Computed values

The (110) surface plane of NiIrY2 (Amm2, No. 38) (8.4 Å film) was studied in HSE06 hybrid DFT (remark: doubtful: it includes the strain energy of another functional's geometry), where its surface energy equals 1.20 J/m2. Within GAM, the (100) surface plane of BiCdBaF (P4/nmm, No. 129) (4.6 Å film) (remark: doubtful: it includes the strain energy of another functional's geometry) is found to have a surface energy of 0.30 J/m2.